Compound; Space group; Case; Method; Remark; Result
rock-salt MgO; -; titanium-for-magnesium substitution next to a boron-for-magnesium substitution (TiMg–BMg), charge -1, spin 1, about Cs symmetry, nucleus: O with 5 Mg at 1.96 to 2.07 Å, 3.68 Å from the atom with the most spin, mean of 2 alike; PBEsol on HSE06 geometries; -; "¹⁷O Fermi contact term -12.4 MHz; ¹⁷O anisotropic HFCC A_aniso (A∥ = A_iso + 2A_aniso) -2.09 MHz; ¹⁷O nuclear quadrupole coupling e²Qq/h 1.21 MHz; Voronoi spin population of the atom 0.030 electrons"
a-In-Zn-O (cation ratio In:Zn = 1:3); -; "Zn atom (bonded to 4 O; 2.41 Å from the defect) at interstitial H (charge -1; as H on metal; nearest metals Zn at 1.6 Å, In at 1.9 Å, Zn at 2.4 Å, Zn at 3.1 Å and Zn at 3.4 Å)"; DFT (r2SCAN); "not checked against measurements; a learned potential made the glass; usually not the lowest form at this charge; without the cell's charged background, about 0.2 eV higher per unit of positive charge; with the core hole its sign may differ"; "initial-state chemical shift of the Zn 1s binding energy from its mean in the defect-free film 0.03 eV; Zn 1s binding energy shift without final-state effects, relative to the same atom in the absence of the defect 0.13 eV"
Ir(acac)3 adsorbed on Ir(111) precovered with 3.7 NH per nm²; -; 1.61 nm² cell, acac: acetylacetonate; RPBE//rev-vdW-DF2; "the same calculation in rev-vdW-DF2 missed its lab check on clean surfaces; the layer has a lower arrangement that the search missed; the search may have missed a lower arrangement of the layer"; "E_ad (negative = bound) 2.76 eV; adsorption energy penalty vs. the clean surface (positive = weaker binding) 1.23 eV"
tetragonal ordered AlSb0.5As0.5; P-4m2; tungsten-for-aluminum substitution (WAl), an ordered alloy; DD-RSH-CAM; "spin-orbit coupling matters here, and is left out; less sure for a partly filled d or f shell"; "transition level ε(0/+) measured from the VBM 0.74 eV; transition level ε(0/+) measured down from the CBM 0.68 eV"
attack of H2O2 on the Si-N bond of the silicon nitride model cluster Si(OH)3-N(SiH3)2 in aqueous solution, cleaving it with the O-O bond of H2O2 preserved; -; 3 further explicit waters, etchant at 1 mol/L, associative path; ωB97M-V/SMD//B3LYP-D4; this method missed its lab check; "Gibbs free energy of association of the separated reactants into the reactant complex at 25 °C 17.9 kJ mol⁻¹; G_rel of the 1st intermediate (adduct, T = 25 °C, referenced to separated reactants) 80.2 kJ mol⁻¹; G(TS2) − G(separated reactants) for H transfer at 25 °C 102.1 kJ mol⁻¹; Gibbs energy ΔG of the 2nd intermediate (addition complex) relative to the infinitely separated reactants at 25 °C 49.4 kJ mol⁻¹; free energy of the third transition state (Si-N bond breaking) with respect to the isolated reactants at 25 °C 52.4 kJ mol⁻¹; G_rel of the product complex (25 °C, reference: infinitely separated reactants) 15.5 kJ mol⁻¹"
interstitial Ga atom in the vicinity of the a-HfO2/a-InGaZn4O7 interface; -; 0.1 Å into the amorphous HfO2 from interface 2, bonded to 5 O at charge +3, bonded to 5 O at charge +1; HISS; "one site in one model; a metastable level in HSE06; the same calculation in HSE06 missed its lab check"; thermodynamic charge-state transition energy (+2/+1) measured from the valence band top of amorphous InGaZn4O7 2.70 eV
α-quartz SiO2; P3221; Mg on Si's site next to interstitial Cu, charge +2, spin 3/2, about C1 symmetry, nucleus: O with 1 Si at 1.63 Å, 1 Cu at 1.85 Å and 1 Mg at 1.92 Å, 3.13 Å from the atom with the most spin; hybrid DFT (HSE06); -; site-projected net spin of p character (PAW sphere) 0.070 electrons
adsorbed H atom on the Si-terminated Mo3Si(110) surface precovered with 11.8 N atoms/nm²; -; 1.35 nm² cell; rev-vdW-DF2; "this method missed its lab check on clean surfaces; the surface itself rearranges; the layer rearranges into a higher form than its reference, and a lower one may exist; the layer has a lower arrangement that the search missed; may include a further rebuilding of the surface"; "energy of formation from H2(g) -1.05 eV; adsorption energy penalty vs. the clean surface (positive = weaker binding) -0.96 eV"
clean Mo(110) surface; -; "band of the C-H stretch of CH3 bonded to C (the lower in wavenumber of 2 such; 2 modes per cell) at the reacting site after the step SiH3(NiPr2) → SiH3* + NiPr2*, 1.1 nm² cell"; DFT-PBEsol; "not checked against measurements; the product may have lower forms"; infrared intensity per cell for polarization perpendicular to the surface 6.6 km/mol
Cl_O defect in a-Ga-Zn-O (Ga/Zn = 5/1); -; at an O site originally bonded to Ga at 1.81 Å, Ga at 1.92 Å, Zn at 2.02 Å; DD-PBE0; "a learned potential made the glass; not checked against measurements; one site in one model; the ion has left its site, so it's more like an interstitial near a neutral vacancy; includes a lasting rearrangement of the glass"; transition level ε(−/+) measured down from the CBM 0.26 eV
clean TiN(100); -; one impact of a neutral 25 eV Kr atom, incident along the normal, aimed at a point 0.1 Å from the highest Ti atom, on a line that passes 0.10 Å from Ti 0.2 Å below the top and 0.10 Å from N 2.2 Å below the top, slab at 0 K, depths below the host's highest atom, negative above it; r2SCAN molecular dynamics; one trajectory, not a mean; "projectile depth position (t = 1.3 fs) -4.20 Å; projectile depth position (t = 9.8 fs) -3.55 Å; projectile depth position (t = 18.4 fs) -2.90 Å; projectile depth position (t = 27 fs) -2.25 Å; projectile depth position (t = 36.1 fs) -1.61 Å; projectile depth position (t = 40.5 fs) -1.37 Å"
antipolar Pbca ZrO2 (001) slab in vacuum (6 cation layers); -; indexed on a 10.1 × 5.3 × 5.1 Å cell, with 2 × (O replaced by 2 F) on each face per 53 Å² cell; r2SCAN+rVV10; not checked against measurements; "average bond length of 3-fold coordinated surface O 2.11 Å; average Bader charge of 3-fold coordinated surface O -1.32 e; average bond length of 4-fold coordinated surface O 2.21 Å; average Bader charge of 4-fold coordinated surface O -1.35 e"